First-principles data

With DFT-r2SCAN, we obtain for Fe₅Si₂B (space group I4/mcm, no. 140) a net magnetization of 0.00 μ_B/atom.
With DFT-r2SCAN, we obtain for YZrNi₈B₂ (space group P6/mmm, no. 191) a r2SCAN full-QHA average linear CTE at 300 K of 10.2 ×10⁻⁶ K⁻¹ and a fraction of the positive contribution to thermal expansion canceled by modes with negative Grüneisen parameters at 300 K (r2SCAN) of 0.00 %.
With r²SCAN+U, we obtain for Ni2FeSbO6 (space group R3) a calculated density of 6.20 g/cm³ and a formation energy with respect to competing phases of 21 meV atom⁻¹.
Calculations on the (100) surface of Mg3ZnSe4 (space group Pmn21) with r²SCAN+rVV10 yield a surface energy of 0.57 J/m^2.
Calculations on a (101) slab of Nb₂B (space group I4/mcm, no. 140) with DFT-r2SCAN yield a surface energy of 2.82 J/m^2.
With DFT-r2SCAN, we obtain for Cᵢ in HfSi₂O₆ (space group C2/c, no. 15) an excess volume of the cell with one added C atom over the pristine cell of 5.1 Å3 and a net cell magnetic moment change ΔM for one added C atom of 0.00 μ_B.
With the study of a defect in HSE06 (with r²SCAN's lattice and size correction), we obtain for O_N in β-silicon nitride a HSE06 acceptor ionisation energy of the defect, measured from the top of the valence band of 3.97 eV, a deepest defect energy level above the VBM or below the CBM, whichever is closer (DFT-HSE06) of 1.80 eV and a HSE06 dopant donor ionization energy EC − ED of 1.80 eV.
With DFT-r2SCAN, we obtain for Fe5Al2Si (space group I4/mmm) a calculated band gap of 0.00 eV.